Q: What does r2SCAN give for PuScO4 in R-3m?
A: The effective mass of electrons is 3.00 m0.

Task: estimate the r2SCAN+U result for AlCoMg14O16 in Pmmm.
Answer: largest local spin moment inside an integration sphere 1.79 μB

Task: estimate the r2SCAN+rVV10 result for CuRhSrBa in R3m.
Answer: enthalpy of formation -0.18 eV atom⁻¹

Task: estimate the r2SCAN+U+rVV10 result for Mn2Tl3GeCl9 in P-3m1.
Answer: EFG V_zz (Mn) 0.082 ×10²¹ V/m², EFG asymmetry parameter η at the Mn site 0.00, absolute value of eQV_zz/h at the manganese nucleus 0.657 MHz, max. NQR freq. (Mn) 0.197 MHz, EFG V_zz (Ge) -0.118 ×10²¹ V/m² and EFG asymmetry parameter η at the Ge site 0.00